## Ca2Rh2Zn [C2/c]
vdW-DF3-opt2 results
remark: doubtful: it includes the strain energy of another functional's geometry
energy of formation: -0.46 eV per atom